Simulation summary

LAK on r²SCAN geometries run on InGaZnO4 (amorphous), O atom (bonded to 1 In, 1 Ga and 1 Zn; 2.78 Å from the defect) at interstitial H (charge +1; as a hydroxyl; nearest metals Zn at 2.5 Å, Zn at 2.5 Å, In at 2.6 Å, Zn at 2.7 Å and Ga at 3.1 Å) (remark: such values missed their lab check; a learned potential made the glass; includes a lasting rearrangement of the glass) finished: ¹⁷O QCC (C_Q) = 4.40 MHz